Relaxed structures from a DFT study of these cases:
- a 2-atom Bi cluster on β-Si3N4(10-10) with 4.5 NH2 and 4.5 NH per nm²
- a single Bi adatom on β-Si3N4(10-10) with 4.5 NH2 and 4.5 NH per nm²
- a 3-atom Bi cluster on β-Si3N4(10-10) with 4.5 NH2 and 4.5 NH per nm²
- a 4-atom Bi cluster on β-Si3N4(10-10) with 4.5 NH2 and 4.5 NH per nm²
- a 5-atom Bi cluster on β-Si3N4(10-10) with 4.5 NH2 and 4.5 NH per nm²
- a 6-atom Bi cluster on β-Si3N4(10-10) with 4.5 NH2 and 4.5 NH per nm²

They can include metastable forms and reference structures, such as a clean host or a free molecule. Learned potentials proposed many of the starting structures, and made any amorphous part.

A slab (Bi4H30N54Si36), relaxed in r2SCAN+rVV10 with the first 48 atoms held:
124
Lattice="11.5584 0 0 -1.5723 11.451 0 0 0 27.6" pbc="T T F"
H 10.956 0.417 2
H 8.768 2.326 2
H 6.58 4.234 2
H 4.391 6.142 2
H 2.203 8.051 2
H 0.014 9.96 2
H 4.838 0.961 3.159
H 2.649 2.87 3.159
H 0.461 4.778 3.159
H 9.831 6.686 3.159
H 7.642 8.595 3.159
H 5.454 10.504 3.159
Si 10.872 0.317 3.477
Si 8.683 2.225 3.477
Si 6.495 4.134 3.477
Si 4.306 6.042 3.477
Si 2.118 7.951 3.477
Si -0.071 9.859 3.477
N 5.232 0.477 3.956
N 9.247 0.663 3.975
N 3.044 2.386 3.956
N 7.058 2.571 3.975
N 0.855 4.294 3.956
N 4.87 4.48 3.975
N 10.225 6.203 3.956
N 2.681 6.388 3.975
N 8.037 8.111 3.956
N 0.493 8.297 3.975
N 5.848 10.02 3.956
N 9.863 10.205 3.975
N 0.355 1.511 4.179
N 9.725 3.42 4.179
N 7.536 5.328 4.179
N 5.348 7.237 4.179
N 3.159 9.145 4.179
N 0.971 11.054 4.179
Si 1.998 1.186 4.629
Si -0.19 3.095 4.629
Si 9.18 5.004 4.629
Si 6.991 6.912 4.629
Si 4.803 8.82 4.629
Si 2.614 10.729 4.629
Si 6.138 1.516 4.997
Si 3.95 3.425 4.997
Si 1.761 5.333 4.997
Si -0.427 7.242 4.997
Si 8.943 9.15 4.997
Si 6.754 11.059 4.997
N 7.252 0.6 5.949
N 5.062 2.507 5.947
N 2.873 4.416 5.946
N 0.685 6.326 5.947
N 10.058 8.238 5.944
N 7.868 10.145 5.946
N 2.124 1.265 6.358
N -0.063 3.176 6.358
N 9.306 5.084 6.359
N 7.116 6.99 6.358
N 4.922 8.894 6.357
N 2.738 10.805 6.358
Si 3.238 0.339 7.31
Si 1.051 2.249 7.309
Si 10.42 4.158 7.308
Si 8.228 6.067 7.31
Si 6.037 7.969 7.308
Si 3.851 9.878 7.309
Si 7.366 0.719 7.677
Si 5.178 2.63 7.674
Si 2.991 4.54 7.673
Si 0.804 6.448 7.674
Si 10.172 8.355 7.672
Si 7.983 10.263 7.674
N 4.622 4.205 8.146
N 8.998 0.384 8.165
N 6.809 2.293 8.158
N 2.435 6.113 8.152
N 0.245 8.021 8.154
N 9.615 9.928 8.153
N 4.135 1.417 8.308
N 1.947 3.327 8.31
N -0.239 5.232 8.314
N 9.148 7.126 8.314
N 6.947 9.043 8.288
N 4.75 10.957 8.305
N 0.154 1.204 8.362
N 9.522 3.115 8.361
N 7.335 5.023 8.365
N 5.149 6.932 8.373
N 2.96 8.839 8.373
N 0.772 10.747 8.369
Si 10.088 1.546 8.847
Si 7.895 3.451 8.847
Si -0.857 11.084 8.843
Si 5.707 5.356 8.853
Si 3.52 7.265 8.857
Si 1.332 9.174 8.854
H 9.633 6.59 9.026
H 4.497 0.974 9.143
H 2.326 2.872 9.131
H 0.168 4.757 9.111
H 5.096 10.515 9.147
H 7.243 8.648 9.173
N 10.051 1.324 10.564
N 7.858 3.202 10.56
N 5.659 5.08 10.556
N 3.478 7.004 10.563
N 1.29 8.921 10.562
N -0.899 10.841 10.556
H 6.94 3.421 10.941
H 4.75 5.313 10.944
H 9.172 1.659 10.953
H 2.574 7.227 10.965
H 0.398 9.174 10.973
H 9.761 11.083 10.964
H 10.809 1.782 11.057
H 8.535 3.764 11.066
H 6.36 5.599 11.076
H 4.193 7.505 11.083
H 2.028 9.384 11.079
H -0.172 11.324 11.07
Bi 8.781 7.999 11.764
Bi 6.66 10.065 11.889
Bi 6.387 7.555 13.515
Bi 8.405 9.606 14.249

A slab (Bi4H30N54Si36), relaxed in r2SCAN+rVV10 with the first 48 atoms held:
124
Lattice="11.5584 0 0 -1.5723 11.451 0 0 0 27.6" pbc="T T F"
H 10.956 0.417 2
H 8.768 2.326 2
H 6.58 4.234 2
H 4.391 6.142 2
H 2.203 8.051 2
H 0.014 9.96 2
H 4.838 0.961 3.159
H 2.649 2.87 3.159
H 0.461 4.778 3.159
H 9.831 6.686 3.159
H 7.642 8.595 3.159
H 5.454 10.504 3.159
Si 10.872 0.317 3.477
Si 8.683 2.225 3.477
Si 6.495 4.134 3.477
Si 4.306 6.042 3.477
Si 2.118 7.951 3.477
Si -0.071 9.859 3.477
N 5.232 0.477 3.956
N 9.247 0.663 3.975
N 3.044 2.386 3.956
N 7.058 2.571 3.975
N 0.855 4.294 3.956
N 4.87 4.48 3.975
N 10.225 6.203 3.956
N 2.681 6.388 3.975
N 8.037 8.111 3.956
N 0.493 8.297 3.975
N 5.848 10.02 3.956
N 9.863 10.205 3.975
N 0.355 1.511 4.179
N 9.725 3.42 4.179
N 7.536 5.328 4.179
N 5.348 7.237 4.179
N 3.159 9.145 4.179
N 0.971 11.054 4.179
Si 1.998 1.186 4.629
Si -0.19 3.095 4.629
Si 9.18 5.004 4.629
Si 6.991 6.912 4.629
Si 4.803 8.82 4.629
Si 2.614 10.729 4.629
Si 6.138 1.516 4.997
Si 3.95 3.425 4.997
Si 1.761 5.333 4.997
Si -0.427 7.242 4.997
Si 8.943 9.15 4.997
Si 6.754 11.059 4.997
N 7.25 0.598 5.947
N 5.062 2.507 5.948
N 2.874 4.416 5.946
N 0.684 6.325 5.946
N 10.056 8.234 5.947
N 7.873 10.15 5.941
N 2.121 1.263 6.358
N -0.065 3.174 6.358
N 9.308 5.084 6.358
N 7.117 6.992 6.359
N 4.929 8.903 6.358
N 2.733 10.803 6.357
Si 3.237 0.34 7.311
Si 1.051 2.25 7.311
Si 10.422 4.159 7.31
Si 8.232 6.065 7.308
Si 6.039 7.977 7.309
Si 3.85 9.881 7.308
Si 7.369 0.725 7.674
Si 5.18 2.631 7.676
Si 2.992 4.542 7.674
Si 0.805 6.45 7.673
Si 10.178 8.359 7.673
Si 7.986 10.268 7.668
N 2.437 6.117 8.147
N 9.001 0.387 8.153
N 6.814 2.297 8.157
N 4.625 4.205 8.153
N 0.25 8.025 8.151
N 9.617 9.931 8.151
N 4.136 1.419 8.303
N 1.947 3.33 8.306
N -0.242 5.24 8.307
N 9.131 7.145 8.313
N 6.972 9.03 8.314
N 4.762 10.956 8.287
N 0.158 1.208 8.373
N 9.527 3.117 8.368
N 7.339 5.026 8.367
N 5.148 6.933 8.364
N 2.964 8.846 8.377
N 0.774 10.753 8.376
Si 10.088 1.544 8.85
Si 7.899 3.454 8.852
Si 5.709 5.362 8.851
Si 3.522 7.268 8.854
Si 1.335 9.178 8.857
Si -0.856 11.085 8.851
H 7.514 8.452 8.953
H 0.121 4.796 9.142
H 9.524 6.68 9.122
H 4.447 1.012 9.175
H 2.292 2.9 9.153
H 4.985 10.604 9.209
N 10.032 1.291 10.56
N 7.859 3.204 10.562
N 5.669 5.105 10.56
N 3.475 6.999 10.558
N 1.293 8.914 10.563
N -0.898 10.821 10.558
H 4.756 5.34 10.942
H 9.145 1.593 10.956
H 6.951 3.445 10.951
H 2.569 7.227 10.955
H 0.394 9.16 10.966
H 9.751 10.998 10.971
H 10.782 1.729 11.08
H 8.562 3.731 11.069
H 6.359 5.653 11.064
H 4.188 7.505 11.077
H 2.022 9.387 11.084
H -0.198 11.329 11.085
Bi 6.674 9.809 11.505
Bi 5.921 7.874 13.676
Bi 8.349 9.572 13.951
Bi 5.654 10.799 14.139

A slab (Bi4H30N54Si36), relaxed in r2SCAN+rVV10 with the first 48 atoms held:
124
Lattice="11.5584 0 0 -1.5723 11.451 0 0 0 27.6" pbc="T T F"
H 10.956 0.417 2
H 8.768 2.326 2
H 6.58 4.234 2
H 4.391 6.142 2
H 2.203 8.051 2
H 0.014 9.96 2
H 4.838 0.961 3.159
H 2.649 2.87 3.159
H 0.461 4.778 3.159
H 9.831 6.686 3.159
H 7.642 8.595 3.159
H 5.454 10.504 3.159
Si 10.872 0.317 3.477
Si 8.683 2.225 3.477
Si 6.495 4.134 3.477
Si 4.306 6.042 3.477
Si 2.118 7.951 3.477
Si -0.071 9.859 3.477
N 5.232 0.477 3.956
N 9.247 0.663 3.975
N 3.044 2.386 3.956
N 7.058 2.571 3.975
N 0.855 4.294 3.956
N 4.87 4.48 3.975
N 10.225 6.203 3.956
N 2.681 6.388 3.975
N 8.037 8.111 3.956
N 0.493 8.297 3.975
N 5.848 10.02 3.956
N 9.863 10.205 3.975
N 0.355 1.511 4.179
N 9.725 3.42 4.179
N 7.536 5.328 4.179
N 5.348 7.237 4.179
N 3.159 9.145 4.179
N 0.971 11.054 4.179
Si 1.998 1.186 4.629
Si -0.19 3.095 4.629
Si 9.18 5.004 4.629
Si 6.991 6.912 4.629
Si 4.803 8.82 4.629
Si 2.614 10.729 4.629
Si 6.138 1.516 4.997
Si 3.95 3.425 4.997
Si 1.761 5.333 4.997
Si -0.427 7.242 4.997
Si 8.943 9.15 4.997
Si 6.754 11.059 4.997
N 7.257 0.602 5.949
N 5.063 2.502 5.945
N 2.877 4.418 5.944
N 0.693 6.328 5.946
N 10.059 8.233 5.945
N 7.872 10.148 5.947
N 2.103 1.268 6.356
N -0.091 3.167 6.355
N 9.287 5.085 6.357
N 7.114 7.004 6.36
N 4.926 8.915 6.36
N 2.733 10.828 6.358
Si 3.243 0.373 7.311
Si 1.057 2.279 7.308
Si 10.426 4.184 7.304
Si 8.235 6.088 7.313
Si 6.052 8.003 7.312
Si 3.862 9.917 7.31
Si 7.391 0.745 7.675
Si 5.195 2.649 7.668
Si 3.005 4.558 7.67
Si 0.829 6.458 7.672
Si 10.189 8.36 7.667
Si 8.003 10.284 7.672
N 6.839 2.328 8.137
N 4.646 4.229 8.129
N 9.645 9.942 8.136
N 9.04 0.421 8.156
N 2.471 6.145 8.157
N 0.268 8.035 8.152
N 4.159 1.441 8.277
N 1.957 3.358 8.263
N -0.223 5.258 8.265
N 9.14 7.162 8.306
N 6.967 9.072 8.301
N 4.789 10.977 8.283
N 0.171 1.253 8.408
N 9.534 3.171 8.404
N 7.344 5.069 8.401
N 5.162 6.967 8.386
N 2.953 8.888 8.375
N 0.776 10.802 8.403
Si 10.1 1.609 8.846
Si 5.704 5.384 8.845
Si 1.318 9.22 8.84
Si -0.871 11.121 8.846
Si 7.893 3.489 8.859
Si 3.534 7.32 8.854
H 9.457 6.738 9.171
H 7.295 8.643 9.155
H 4.94 10.679 9.236
H 4.07 1.346 9.279
H 1.914 3.228 9.271
H -0.162 5.04 9.256
N 5.583 5.092 10.54
N 10 1.493 10.612
N 7.823 3.214 10.569
N 3.477 7.222 10.602
N 1.202 8.996 10.555
N -1.152 10.954 10.552
H 10.315 0.561 10.894
H 9.036 1.692 10.898
H 6.885 3.37 10.926
H 4.646 5.004 10.916
H 2.817 7.923 10.946
H 0.493 8.369 10.911
H -1.176 10.004 10.894
H 4.38 7.354 11.041
H 8.446 3.827 11.091
H 1.014 0.058 11.16
H 6.167 5.622 11.173
H 1.323 9.788 11.169
Bi 2.548 2.69 11.867
Bi -0.765 5.686 11.902
Bi -0.344 2.816 12.378
Bi 2.061 5.474 12.537

A slab (Bi4H30N54Si36), relaxed in r2SCAN+rVV10 with the first 48 atoms held:
124
Lattice="11.5584 0 0 -1.5723 11.451 0 0 0 27.6" pbc="T T F"
H 10.956 0.417 2
H 8.768 2.326 2
H 6.58 4.234 2
H 4.391 6.142 2
H 2.203 8.051 2
H 0.014 9.96 2
H 4.838 0.961 3.159
H 2.649 2.87 3.159
H 0.461 4.778 3.159
H 9.831 6.686 3.159
H 7.642 8.595 3.159
H 5.454 10.504 3.159
Si 10.872 0.317 3.477
Si 8.683 2.225 3.477
Si 6.495 4.134 3.477
Si 4.306 6.042 3.477
Si 2.118 7.951 3.477
Si -0.071 9.859 3.477
N 5.232 0.477 3.956
N 9.247 0.663 3.975
N 3.044 2.386 3.956
N 7.058 2.571 3.975
N 0.855 4.294 3.956
N 4.87 4.48 3.975
N 10.225 6.203 3.956
N 2.681 6.388 3.975
N 8.037 8.111 3.956
N 0.493 8.297 3.975
N 5.848 10.02 3.956
N 9.863 10.205 3.975
N 0.355 1.511 4.179
N 9.725 3.42 4.179
N 7.536 5.328 4.179
N 5.348 7.237 4.179
N 3.159 9.145 4.179
N 0.971 11.054 4.179
Si 1.998 1.186 4.629
Si -0.19 3.095 4.629
Si 9.18 5.004 4.629
Si 6.991 6.912 4.629
Si 4.803 8.82 4.629
Si 2.614 10.729 4.629
Si 6.138 1.516 4.997
Si 3.95 3.425 4.997
Si 1.761 5.333 4.997
Si -0.427 7.242 4.997
Si 8.943 9.15 4.997
Si 6.754 11.059 4.997
N 7.253 0.604 5.943
N 5.064 2.51 5.945
N 2.875 4.417 5.948
N 0.685 6.324 5.946
N 10.054 8.233 5.945
N 7.866 10.142 5.946
N 2.118 1.26 6.357
N -0.066 3.173 6.358
N 9.307 5.083 6.358
N 7.119 6.993 6.358
N 4.93 8.902 6.359
N 2.74 10.809 6.358
Si 3.233 0.336 7.307
Si 1.047 2.245 7.309
Si 10.421 4.157 7.309
Si 8.233 6.067 7.308
Si 6.043 7.975 7.307
Si 3.852 9.886 7.309
Si 7.367 0.722 7.67
Si 5.179 2.63 7.672
Si 2.99 4.537 7.676
Si 0.801 6.447 7.673
Si 10.173 8.357 7.671
Si 7.987 10.266 7.672
N 0.246 8.022 8.142
N 9.617 9.931 8.149
N 8.999 0.387 8.151
N 6.811 2.294 8.151
N 4.622 4.202 8.162
N 2.433 6.11 8.156
N 4.144 1.41 8.287
N 1.946 3.324 8.304
N -0.241 5.234 8.307
N 9.129 7.144 8.309
N 6.943 9.051 8.314
N 4.774 10.942 8.317
N 0.155 1.206 8.371
N 9.526 3.115 8.367
N 7.336 5.021 8.361
N 5.146 6.932 8.36
N 2.958 8.84 8.363
N 0.772 10.75 8.372
Si 7.897 3.45 8.84
Si 5.711 5.363 8.845
Si 3.518 7.269 8.843
Si 1.33 9.173 8.849
Si 10.086 1.541 8.851
Si -0.856 11.083 8.855
H 5.282 10.392 9.003
H 2.293 2.881 9.146
H 0.124 4.789 9.139
H 9.508 6.691 9.13
H 7.349 8.575 9.11
H 4.437 1.017 9.174
N 10.044 1.285 10.559
N 7.853 3.201 10.551
N 5.668 5.141 10.562
N 3.48 7.022 10.557
N 1.278 8.893 10.55
N -0.899 10.822 10.56
H 4.797 5.501 10.949
H 2.558 7.231 10.931
H 0.365 9.122 10.933
H 9.152 1.543 10.968
H 6.947 3.411 10.96
H 9.754 11.045 10.96
H 10.783 1.748 11.076
H 8.564 3.698 11.073
H 6.439 5.573 11.058
H 4.145 7.599 11.062
H 1.972 9.416 11.076
H -0.186 11.323 11.081
Bi 5.96 0.318 11.754
Bi 3.89 2.438 11.898
Bi 1.996 11.379 13.524
Bi 5.638 1.931 14.249

A slab (Bi4H30N54Si36), relaxed in PBEsol with the first 48 atoms held:
124
Lattice="11.5584 0 0 -1.5723 11.451 0 0 0 27.6" pbc="T T F"
H 10.956 0.417 2
H 8.768 2.326 2
H 6.58 4.234 2
H 4.391 6.142 2
H 2.203 8.051 2
H 0.014 9.96 2
H 4.838 0.961 3.159
H 2.649 2.87 3.159
H 0.461 4.778 3.159
H 9.831 6.686 3.159
H 7.642 8.595 3.159
H 5.454 10.504 3.159
Si 10.872 0.317 3.477
Si 8.683 2.225 3.477
Si 6.495 4.134 3.477
Si 4.306 6.042 3.477
Si 2.118 7.951 3.477
Si -0.071 9.859 3.477
N 5.232 0.477 3.956
N 9.247 0.663 3.975
N 3.044 2.386 3.956
N 7.058 2.571 3.975
N 0.855 4.294 3.956
N 4.87 4.48 3.975
N 10.225 6.203 3.956
N 2.681 6.388 3.975
N 8.037 8.111 3.956
N 0.493 8.297 3.975
N 5.848 10.02 3.956
N 9.863 10.205 3.975
N 0.355 1.511 4.179
N 9.725 3.42 4.179
N 7.536 5.328 4.179
N 5.348 7.237 4.179
N 3.159 9.145 4.179
N 0.971 11.054 4.179
Si 1.998 1.186 4.629
Si -0.19 3.095 4.629
Si 9.18 5.004 4.629
Si 6.991 6.912 4.629
Si 4.803 8.82 4.629
Si 2.614 10.729 4.629
Si 6.138 1.516 4.997
Si 3.95 3.425 4.997
Si 1.761 5.333 4.997
Si -0.427 7.242 4.997
Si 8.943 9.15 4.997
Si 6.754 11.059 4.997
N 7.26 0.607 5.955
N 5.065 2.505 5.952
N 2.878 4.419 5.951
N 0.694 6.329 5.953
N 10.062 8.236 5.952
N 7.877 10.154 5.953
N 2.109 1.269 6.362
N -0.082 3.174 6.36
N 9.293 5.09 6.362
N 7.118 7.008 6.367
N 4.929 8.914 6.367
N 2.739 10.828 6.365
Si 3.253 0.38 7.323
Si 1.069 2.288 7.32
Si 10.438 4.194 7.314
Si 8.245 6.098 7.324
Si 6.062 8.014 7.328
Si 3.872 9.923 7.324
Si 7.4 0.753 7.687
Si 5.206 2.657 7.679
Si 3.012 4.564 7.681
Si 0.837 6.466 7.682
Si 10.197 8.369 7.678
Si 8.01 10.292 7.684
N 4.657 4.239 8.141
N 9.05 0.432 8.171
N 6.851 2.338 8.154
N 2.481 6.155 8.165
N 0.279 8.045 8.164
N 9.655 9.951 8.152
N 4.173 1.444 8.297
N 1.964 3.366 8.288
N -0.224 5.274 8.29
N 9.142 7.174 8.337
N 6.98 9.075 8.334
N 4.807 10.976 8.308
N 0.183 1.265 8.429
N 9.547 3.183 8.422
N 7.356 5.081 8.424
N 5.176 6.981 8.422
N 2.967 8.898 8.408
N 0.79 10.815 8.435
Si 10.112 1.621 8.873
Si 7.907 3.5 8.885
Si 5.714 5.391 8.873
Si 3.541 7.323 8.882
Si 1.327 9.228 8.868
Si -0.863 11.132 8.875
H 7.428 8.558 9.096
H 9.532 6.694 9.156
H 5.061 10.595 9.219
H 4.128 1.305 9.305
H 1.949 3.21 9.309
H -0.163 5.053 9.295
N 10.003 1.514 10.644
N 7.851 3.236 10.605
N 5.587 5.074 10.571
N 3.444 7.208 10.638
N 1.201 8.984 10.589
N -1.161 10.984 10.586
H 10.326 0.568 10.922
H 9.024 1.748 10.919
H 4.633 4.954 10.928
H 2.752 7.923 10.944
H 0.498 8.323 10.928
H -1.146 10.029 10.945
H 6.91 3.466 10.957
H 8.517 3.85 11.097
H 4.344 7.379 11.091
H 0.999 0.13 11.183
H 6.134 5.647 11.216
H 1.295 9.781 11.217
Bi 2.562 2.674 11.871
Bi -0.749 5.705 11.919
Bi -0.32 2.842 12.389
Bi 2.083 5.465 12.521

A slab (Bi4H30N54Si36), relaxed in rev-vdW-DF2 with the first 48 atoms held:
124
Lattice="11.5584 0 0 -1.5723 11.451 0 0 0 27.6" pbc="T T F"
H 10.956 0.417 2
H 8.768 2.326 2
H 6.58 4.234 2
H 4.391 6.142 2
H 2.203 8.051 2
H 0.014 9.96 2
H 4.838 0.961 3.159
H 2.649 2.87 3.159
H 0.461 4.778 3.159
H 9.831 6.686 3.159
H 7.642 8.595 3.159
H 5.454 10.504 3.159
Si 10.872 0.317 3.477
Si 8.683 2.225 3.477
Si 6.495 4.134 3.477
Si 4.306 6.042 3.477
Si 2.118 7.951 3.477
Si -0.071 9.859 3.477
N 5.232 0.477 3.956
N 9.247 0.663 3.975
N 3.044 2.386 3.956
N 7.058 2.571 3.975
N 0.855 4.294 3.956
N 4.87 4.48 3.975
N 10.225 6.203 3.956
N 2.681 6.388 3.975
N 8.037 8.111 3.956
N 0.493 8.297 3.975
N 5.848 10.02 3.956
N 9.863 10.205 3.975
N 0.355 1.511 4.179
N 9.725 3.42 4.179
N 7.536 5.328 4.179
N 5.348 7.237 4.179
N 3.159 9.145 4.179
N 0.971 11.054 4.179
Si 1.998 1.186 4.629
Si -0.19 3.095 4.629
Si 9.18 5.004 4.629
Si 6.991 6.912 4.629
Si 4.803 8.82 4.629
Si 2.614 10.729 4.629
Si 6.138 1.516 4.997
Si 3.95 3.425 4.997
Si 1.761 5.333 4.997
Si -0.427 7.242 4.997
Si 8.943 9.15 4.997
Si 6.754 11.059 4.997
N 7.258 0.603 5.959
N 5.064 2.503 5.955
N 2.878 4.419 5.955
N 0.695 6.33 5.957
N 10.06 8.233 5.956
N 7.873 10.149 5.957
N 2.103 1.269 6.366
N -0.09 3.169 6.366
N 9.287 5.085 6.367
N 7.115 7.006 6.37
N 4.927 8.917 6.369
N 2.734 10.83 6.368
Si 3.252 0.384 7.332
Si 1.066 2.289 7.331
Si 10.435 4.195 7.327
Si 8.244 6.099 7.333
Si 6.062 8.015 7.333
Si 3.871 9.928 7.33
Si 7.405 0.76 7.691
Si 5.209 2.664 7.685
Si 3.018 4.574 7.689
Si 0.843 6.473 7.691
Si 10.203 8.375 7.684
Si 8.017 10.299 7.688
N 4.665 4.249 8.146
N 9.059 0.442 8.17
N 6.858 2.348 8.153
N 2.489 6.165 8.181
N 0.286 8.055 8.173
N 9.664 9.963 8.151
N 4.17 1.454 8.304
N 1.969 3.371 8.294
N -0.212 5.273 8.295
N 9.15 7.177 8.333
N 6.978 9.087 8.327
N 4.8 10.992 8.309
N 5.182 6.99 8.439
N 2.972 8.911 8.426
N 0.19 1.275 8.464
N 9.553 3.193 8.459
N 7.363 5.092 8.454
N 0.795 10.826 8.456
Si 10.112 1.623 8.897
Si 7.906 3.504 8.908
Si 5.717 5.4 8.893
Si 3.549 7.338 8.906
Si 1.332 9.237 8.889
Si -0.859 11.135 8.895
H 9.451 6.76 9.217
H 7.29 8.665 9.201
H 4.068 1.367 9.314
H 1.926 3.238 9.313
H -0.173 5.069 9.301
H 4.927 10.708 9.279
N 7.812 3.209 10.624
N 5.574 5.081 10.592
N 1.202 8.992 10.611
N -1.166 10.941 10.602
N 9.984 1.482 10.67
N 3.481 7.227 10.664
H 10.295 0.538 10.948
H 9.008 1.691 10.943
H -1.196 9.976 10.931
H 6.858 3.37 10.965
H 4.622 4.985 10.951
H 2.803 7.927 11.005
H 0.487 8.351 10.955
H 4.387 7.376 11.11
H 0.999 0.038 11.234
H 8.43 3.83 11.162
H 6.143 5.622 11.245
H 1.318 9.785 11.239
Bi 2.56 2.658 11.922
Bi -0.783 5.696 11.962
Bi -0.348 2.808 12.449
Bi 2.059 5.456 12.624

A slab (Bi4H30N54Si36), relaxed in PBEsol with the first 48 atoms held:
124
Lattice="11.5584 0 0 -1.5723 11.451 0 0 0 27.6" pbc="T T F"
H 10.956 0.417 2
H 8.768 2.326 2
H 6.58 4.234 2
H 4.391 6.142 2
H 2.203 8.051 2
H 0.014 9.96 2
H 4.838 0.961 3.159
H 2.649 2.87 3.159
H 0.461 4.778 3.159
H 9.831 6.686 3.159
H 7.642 8.595 3.159
H 5.454 10.504 3.159
Si 10.872 0.317 3.477
Si 8.683 2.225 3.477
Si 6.495 4.134 3.477
Si 4.306 6.042 3.477
Si 2.118 7.951 3.477
Si -0.071 9.859 3.477
N 5.232 0.477 3.956
N 9.247 0.663 3.975
N 3.044 2.386 3.956
N 7.058 2.571 3.975
N 0.855 4.294 3.956
N 4.87 4.48 3.975
N 10.225 6.203 3.956
N 2.681 6.388 3.975
N 8.037 8.111 3.956
N 0.493 8.297 3.975
N 5.848 10.02 3.956
N 9.863 10.205 3.975
N 0.355 1.511 4.179
N 9.725 3.42 4.179
N 7.536 5.328 4.179
N 5.348 7.237 4.179
N 3.159 9.145 4.179
N 0.971 11.054 4.179
Si 1.998 1.186 4.629
Si -0.19 3.095 4.629
Si 9.18 5.004 4.629
Si 6.991 6.912 4.629
Si 4.803 8.82 4.629
Si 2.614 10.729 4.629
Si 6.138 1.516 4.997
Si 3.95 3.425 4.997
Si 1.761 5.333 4.997
Si -0.427 7.242 4.997
Si 8.943 9.15 4.997
Si 6.754 11.059 4.997
N 7.257 0.608 5.949
N 5.063 2.509 5.952
N 2.876 4.419 5.953
N 0.688 6.327 5.951
N 10.056 8.236 5.951
N 7.87 10.145 5.951
N 2.123 1.264 6.363
N -0.061 3.176 6.365
N 9.309 5.085 6.366
N 7.124 6.995 6.365
N 4.935 8.906 6.365
N 2.746 10.815 6.364
Si 3.239 0.341 7.32
Si 1.053 2.251 7.322
Si 10.426 4.162 7.323
Si 8.237 6.071 7.324
Si 6.048 7.979 7.32
Si 3.858 9.894 7.323
Si 7.37 0.724 7.682
Si 5.182 2.632 7.683
Si 2.992 4.54 7.686
Si 0.804 6.451 7.684
Si 10.175 8.36 7.683
Si 7.992 10.271 7.682
N 9.005 0.392 8.163
N 6.815 2.297 8.165
N 4.626 4.205 8.17
N 2.437 6.114 8.172
N 0.249 8.025 8.158
N 9.621 9.934 8.166
N 4.147 1.412 8.315
N 1.948 3.327 8.337
N -0.235 5.234 8.339
N 9.135 7.143 8.341
N 6.951 9.05 8.344
N 4.797 10.93 8.349
N 0.163 1.21 8.392
N 9.532 3.12 8.391
N 7.342 5.027 8.391
N 5.153 6.936 8.383
N 2.961 8.845 8.376
N 0.778 10.755 8.393
Si 10.092 1.543 8.878
Si 7.901 3.45 8.87
Si 5.712 5.362 8.876
Si 3.523 7.276 8.869
Si 1.334 9.176 8.875
H 5.395 10.319 8.929
Si -0.851 11.086 8.884
H 2.384 2.824 9.115
H 0.228 4.719 9.095
H 9.605 6.625 9.091
H 7.441 8.515 9.07
H 4.453 1.014 9.209
N 10.037 1.282 10.591
N 7.843 3.19 10.585
N 5.632 5.125 10.597
N 3.477 7.044 10.59
N 1.271 8.898 10.583
N -0.901 10.826 10.595
H 4.738 5.515 10.946
H 2.54 7.295 10.943
H 0.338 9.154 10.941
H 9.124 1.567 10.973
H 6.914 3.402 10.974
H 9.736 11.084 10.975
H 10.769 1.779 11.105
H 8.543 3.717 11.113
H 6.394 5.578 11.106
H 4.149 7.64 11.083
H 1.96 9.456 11.107
H -0.181 11.341 11.116
Bi 6.008 0.205 11.731
Bi 4.025 2.376 12.098
Bi 2.101 11.235 13.569
Bi 5.834 1.654 14.338
